Calculated properties

Compound & System & Method & Remark & Decimal log of the ratio of uptake rates on oxidized W and on SiO$_2$ at 150 °C & Decimal log of the ratio of uptake rates on oxidized W and on SiO$_2$ at 250 °C & Decimal log of the ratio of uptake rates on oxidized W and on SiO$_2$ at 350 °C \\
\hline
a-WO$_3$ vs. a-SiO$_2$ substrate pair (the former modeling W native oxide with 4.1 OH/nm², the latter with 4.1 OH/nm²) & initial uptake of bis(tert-butylimido)bis(dimethylamido)molybdenum with no inhibitor, precursor supplied at 10 Pa & transition-state theory on optB88-vdW//r2SCAN+rVV10 (no better than guessing on published processes) & r2SCAN+rVV10 missed its lab check on sticking probabilities; first steps on ideal surfaces, not a film's selectivity; one patch of a glass that a learned potential made; the slab has a lower form; this approach missed its lab check on selectivity; uptake on SiO2 may be too high; uptake on oxidised W may be too high & 0.0 & 0.0 & 0.0 \\